Simulation summary

self-trapped holes (a peroxide at charge +2) in amorphous In-Ga oxide (In:Ga = 2:1), on atoms within a few Å of an O site at the top of the valence band, originally bonded to In at 2.06 Å, In at 2.10 Å, In at 2.28 Å by HISS (remark: a learned potential made the glass; not checked against measurements, and a related check on crystals missed; a single hole may be bound too weakly; one site in one model) => U_eff -0.43 eV
indium monophosphide (F-43m), sheared along [100] on (001), cell otherwise free to relax by r²SCAN (remark: this method missed its lab check) => ratio of ideal shear strength to shear modulus 0.250
SiH<sub>2</sub>(SiH<sub>3</sub>)-Cl(aq), bond at the dash intact, prior to any attack by B3LYP-D4/C-PCM => d(Si–Cl) for the bond to the leaving group 2.106 Å
the reaction NH3* + O* → NH2* + OH* on Ir(211) by RPBE//rev-vdW-DF2 (remark: not checked against measurements) => energy of reaction with all species adsorbed separately -0.26 eV
surface reaction CH<sub>3</sub>C(O)CC(CH<sub>2</sub>)O(ads) + O(ads) → CH<sub>3</sub>C(O)CC(CH)O(ads) + OH(ads) on Mo(110) by harmonic transition-state theory on RPBE//rev-vdW-DF2 => log10 k<sub>fwd</sub> (s⁻¹ per site, unit coverages) at 200 °C -5.0, log10 k<sub>fwd</sub> (s⁻¹ per site, unit coverages) at 300 °C -1.9, log10 k<sub>fwd</sub> (s⁻¹ per site, unit coverages) at 400 °C 0.3, log10 k<sub>b</sub> (s⁻¹ per site, unit coverages) at 300 °C 7.6
an intermediate of the gas-phase ligand exchange MoOF4 + AlH(CH3)2 → MoH(O)F3 + Al(CH3)2F, singlet, with both the old and the new bonds by ωB97M-V//ωB97X-D3(BJ) (ωB97X-V for some structures) (remark: not checked against measurements) => ΔH(298 K) relative to separated reactants -147.4 kJ/mol
InGaZnO<sub>4</sub> in a low-density amorphous state at 5.53 g/cm³, O atom (bonded to 1 In, 1 Ga and 1 Zn; 3.71 Å from the defect) at an O vacancy holding two H (charge +2; as one H on metal and a hydroxyl; the missing O was bonded to 2 In, 1 Ga and 1 Zn; nearest metals Ga at 1.7 Å, Zn at 2.0 Å, In at 2.6 Å, In at 2.9 Å and Ga at 3.1 Å) by LAK on r2SCAN geometries (remark: such values missed their lab check; a learned potential made the glass) => ¹⁷O NMR quadrupolar coupling parameter C_Q 5.63 MHz
O at the Al/TiN coincidence phase boundary with (111) planes facing each other and Ti-terminated TiN, most stable interstitial site, one solute atom per 0.90 nm², matched at 13:12 surface cells, rotated by 16.1°, TiN strained by -1.7% and -1.7% by r²SCAN (remark: not checked against measurements; an idealized interface, with no sites tried inside the TiN) => solute trapping energy relative to an interstitial site in bulk Al, negative if trapped -0.26 eV
antipolar Pbca phase of HfO<sub>2</sub> with 6.25% Ti substitution on the cation sublattice, -3% biaxial strain relative to the polar phase's (111) plane, lowest-energy orientation for this phase, one Hf<sub>30</sub>Ti<sub>2</sub>O<sub>64</sub> SQS cell by r2SCAN+rVV10 => Ti effective coordination number 6.4, mean bond distance of Ti to its bonded neighbours 2.018 Å, Hf effective coordination number 6.8, mean bond distance of Hf to its bonded neighbours 2.110 Å, O effective coordination number 3.4, mean bond distance of O to its bonded neighbours 2.101 Å
adsorbed SiCl<sub>2</sub>CH<sub>3</sub> on Si/Ti-terminated Ti<sub>5</sub>Si<sub>3</sub>(0001) by rev-vdW-DF2 (remark: the program warned about an electronic state) => nearest-neighbour Si_ads–Ti_surf distance 2.56 Å, nearest-neighbour Cl_ads–Ti_surf distance 2.59 Å, maximum C–H bond distance in the adsorbate 1.12 Å, r(C–Si) within the adsorbate 1.89 Å, r(Si–Cl) within the adsorbate 2.18 Å
wurtzite AlN with Er on 25% of the cation sites, stress-free, one quasi-random Al36Er12N48 cell, single domain by r²SCAN (remark: the same calculation in r2SCAN+rVV10 missed its lab check) => piezo coefficient d33 11.5 pm/V, piezo coefficient d31 -4.9 pm/V, piezo coefficient d15 -3.9 pm/V, d33,f piezo coefficient of a clamped thin film (c-axis direction) 7.08 pm/V
isolated neutral N–Pd atom pair, lowest-lying state found, measured from the free-atom dissociation limit by scalar-relativistic r2SCAN (remark: not checked against measurements) => energy relative to the separated atoms at R = 0.15 Å 10555.2 eV, energy relative to the separated atoms at R = 0.2 Å 6185.5 eV, energy relative to the separated atoms at R = 0.25 Å 3868.7 eV, energy relative to the separated atoms at R = 0.3 Å 2523.8 eV, energy relative to the separated atoms at R = 0.35 Å 1717.1 eV, energy relative to the separated atoms at R = 0.4 Å 1215.4 eV
one Hf atom on free-standing pristine monolayer 1T-HfSe2, at the transition state for passing through by r2SCAN+rVV10 (remark: the spin state depends on the k-mesh) => Hirshfeld spin population of Hf, N↑ − N↓ 0.42 μB, N↑ − N↓ 0 μB
Ba-deficient perovskite BaTiO<sub>3</sub> with 1 Ba-site vacancy and 1 Ba-site Ti per 8 f.u., most stable arrangement identified, cell fully relaxed at 0 GPa by HSE06 on r2SCAN+rVV10 geometries (remark: not checked against measurements) => energy relative to 0.75 perovskite BaTiO3 + 0.375 rutile TiO2 307.9 meV per formula unit
a-HfO<sub>2</sub> (6.7 OH/nm²), inhibitor layer of bis(dimethylamino)dimethylsilane (bound by SiMe2(NMe2)2 + H* → SiC4H12N* + C2H7N), lateral cell area: 1.19 nm² by rev-vdW-DF2//r2SCAN+rVV10 (remark: r2SCAN+rVV10 missed its lab check on layers' densities and losses; one patch of a glass that a learned potential made; sensitive to the site; the full layer is bonded otherwise than a lone molecule) => differential adsorption reaction energy per molecule, 0.8 → 1.7 molecules/nm² (negative = exothermic) -1.14 eV, differential adsorption reaction energy per molecule, 1.7 → 2.5 molecules/nm² (negative = exothermic) -0.39 eV
CpH adsorbed on Si-terminated PtSi(011) (axes b < a < c) by detailed balance with unit sticking on rev-vdW-DF2 (remark: this method missed its lab check on binding energies) => log10 k<sub>des</sub> (s⁻¹) at 200 °C -4.1, log10 k<sub>des</sub> (s⁻¹) at 300 °C -0.2, log10 k<sub>des</sub> (s⁻¹) at 400 °C 2.5
non-crystalline In–Ga–Zn oxide with [In]:[Ga]:[Zn] = 3:1:1, In atom (neighbours O at 2.10, 2.14, 2.20 and 2.28 Å; H at 1.81 Å; nearest metal Zn at 2.92 Å; 1.81 Å from the defect) at interstitial H (charge -1; as H on metal; nearest metals In at 1.8 Å, Ga at 1.9 Å, In at 2.8 Å, In at 3.0 Å and In at 3.2 Å) by LAK on r2SCAN geometries (remark: such values missed their lab check, which had only other elements; a learned potential made the glass; usually not the lowest form at this charge) => indium-115 quadrupolar coupling C_Q -315 MHz, quadrupolar asymmetry 0.30
In<sub>2</sub>O<sub>3</sub> (space group Ia-3) with 6.25% of the In atoms replaced by Ge (1.9×10²¹ cm⁻³), periodic neutral impurity centers of point group -3, first coordination shell of 6 O, pristine r2SCAN lattice vectors, non-SOC calculation by r²SCAN (remark: not checked against measurements) => calculated bandgap of the undoped material 1.647 eV
Si(111), with one F on each top Si atom, etch step (*Si)SiF3 + HF(g) → *SiH + SiF4(g) (HF breaking the last Si-Si back bond; once the site has reacted with 2 F2), 1.15 nm² cell by rev-vdW-DF2//r2SCAN+rVV10 (remark: not checked against measurements; an adsorbed atom starts beneath the surface) => binding energy of the reactant on the surface before reaction (negative if bound) -0.17 eV, overall reaction energy, separated reactants to separated products -1.86 eV, reaction energy from the separated reactants to the adsorbed products, before desorption -2.12 eV, E<sub>des</sub> of the gaseous product 0.26 eV
gas-phase reaction AlCl2(NHMe) → AlCl2 + NHMe by a collision-limit estimate on r2SCAN-D4//PBE0-D3(BJ) (remark: not checked against measurements) => log10 of an upper bound on the high-pressure rate constant in s⁻¹ at 200 °C -23.7, log10 of an upper bound on the high-pressure rate constant in s⁻¹ at 300 °C -16.3, log10 of an upper bound on the high-pressure rate constant in s⁻¹ at 400 °C -11.1
amorphous In-Ga-Zn oxide (In:Ga:Zn = 2:1:1), Zn atom (bonded to 5 O; 3.49 Å from the defect) at an O vacancy (charge 0; the missing O was bonded to 3 In and 1 Zn; nearest metals Zn at 1.7 Å, In at 1.8 Å, In at 2.2 Å, In at 2.6 Å and Zn at 3.5 Å) by r²SCAN (remark: not checked against measurements; a learned potential made the glass; with the core hole its sign may differ) => initial-state zinc 1s core-electron binding energy minus its mean value in the film without defects -0.21 eV, initial-state contribution to the Zn 1s binding energy shift, referenced to the same atom with no defect present 0.00 eV
tungsten silicide, step edge parallel to [1-10] between (110) terraces, C11b structure, unreconstructed, one layer high, from the vicinal (3 3 -2) surface with terraces 11.7 Å wide, lowest-energy edge termination in PBEsol at midway chemical potentials, whose least coordinated atom is Si with 5 neighbours, with 1 more Si atom per period than the crystal and its terraces would have, mean over the Si atoms with 8 neighbours within 3.13 Å by GGA-PBEsol => atomic shift from the bulk-truncated position perpendicular to the vicinal plane (positive toward the vacuum) 0.04 Å, average bond length change relative to bulk 0.4 %
a-Al<sub>2</sub>O<sub>3</sub> (7.2 OH/nm²), dicarbonyl(methylcyclopentadienyl)(nitrosyl)molybdenum adsorbed on a full inhibitor layer of aniline (bound by aniline + OH* → C6H6N* + H2O; 4.5 per nm²), less one molecule per cell,, lateral cell area: 1.11 nm² by r2SCAN+rVV10 (remark: one patch of a glass that a learned potential made; the slab has a lower form) => shortest hydrogen–carbon distance, from the molecule to an inhibitor 2.60 Å, height of the precursor Mo atom above the topmost heavy atom of the undisturbed layer 1.9 Å, net molecular charge in the adsorbed state (Bader partitioning) -0.03 e
gas-phase ion-pair formation e⁻ + PO(OMe) → PO⁻ + OCH3⁺ (rearranged) + e⁻ by PBE0-D3(BJ)//ωB97X-D3(BJ) (remark: not checked against measurements) => thermochemical reaction threshold ΔE(0 K) 10.27 eV